Simulation summary

ordered Sn0.1Ge0.3Si0.6 (Imm2), -3% equibiaxial strain in (100) | BEEF-vdW (remark: doubtful: differences from other cells or methods may come from unequal k-meshes, smearings or other settings) | lowest optical phonon at the zone centre (negative if imaginary) 41.25 cm⁻¹
NbV2RuN4 (P3m1) | PET-MAD-S 1.6 (machine-learned potential) | lowest optical phonon at the zone centre (negative if imaginary) 136.6 cm⁻¹
Y2AsN (P4/mmm) | DFT-LDA | lowest optical phonon at the zone centre (negative if imaginary) -167.0 cm⁻¹
MgNiCuSn (F-43m) | BEEF-vdW | lowest optical phonon at the zone centre (negative if imaginary) 104.2 cm⁻¹
ZrSi3CGe3 (Pmm2) | HSEsol | lowest optical phonon at the zone centre (negative if imaginary) -70.20 cm⁻¹
In3Ga2Al2P7 (I-4m2) | r²SCAN | lowest optical phonon at the zone centre (negative if imaginary) 51.13 cm⁻¹ | mean lattice thermal conductivity at 300 K 27.38 W/(m K) | lattice thermal conductivity across the c axis at 300 K 33.00 W/(m K) | mean lattice thermal conductivity at 300 K with a single isotope of each element 27.74 W/(m K)
Y6C2NO3 (C2/m) | r²SCAN | lowest optical phonon at the zone centre (negative if imaginary) 138.5 cm⁻¹
NbIr4 (I4/m) | PET-OMat-S (machine-learned potential) | lowest optical phonon at the zone centre (negative if imaginary) 106.7 cm⁻¹
Al3BN3P (P3m1) | r²SCAN | lowest optical phonon at the zone centre (negative if imaginary) 145.3 cm⁻¹
ordered CdS0.25Te0.75 (Pmm2) | r²SCAN | lowest optical phonon at the zone centre (negative if imaginary) 33.26 cm⁻¹ | mean lattice thermal conductivity at 300 K 4.018 W/(m K) | mean lattice thermal conductivity at 300 K with a single isotope of each element 4.069 W/(m K)
SrCaPt2Ga (Imm2), -0.5% equibiaxial strain in (010) | GGA-PBEsol | lowest optical phonon at the zone centre (negative if imaginary) 84.82 cm⁻¹
Na2H2S (C2/c) | PET-MAD-S 1.6 (machine-learned potential) | lowest optical phonon at the zone centre (negative if imaginary) 90.27 cm⁻¹
MgZn5O6 (P-3m1), under an applied pressure of 6 GPa | r²SCAN | lowest optical phonon at the zone centre (negative if imaginary) 73.57 cm⁻¹ | mean electronic relative permittivity 4.327 | long-wavelength refractive index (mean over directions) 2.080 | birefringence (extraordinary less ordinary index) -0.018
Ba2GeO4 (Fddd) | rigid-ion Morse (force field) | lowest optical phonon at the zone centre (negative if imaginary) 28.38 cm⁻¹
PbZnSnS3 (P3m1) | PET-OMat-S (machine-learned potential) (remark: doubtful: it relaxed to a cell whose proportions differ from the given one's by over 8%) | lowest optical phonon at the zone centre (negative if imaginary) 20.91 cm⁻¹
CsRbHCl (R3m), +1.6% (0001) biaxial strain, out-of-plane dimension fixed | DFT-LDA | lowest optical phonon at the zone centre (negative if imaginary) 56.48 cm⁻¹